* MgCdZn2O4 (space group Pm): PBE electron effective mass 0.19 electron masses
* milotaite (PdSbSe), neutral Pd-on-Se antisite defect, 24 atoms per supercell, pure elements as reference: AM05 (remark: doubtful: it includes the strain energy of another functional's geometry) formation energy 1.37 eV
* AlAs3GaIn2P (space group Cm): LDA formation energy -0.30 eV per atom
* AgInSe2 (space group P4/nmm), (100) surface, 5.9 Å film: PBEsol+D3(BJ) (remark: doubtful: it includes the strain energy of another functional's geometry) surface energy 0.96 J/m²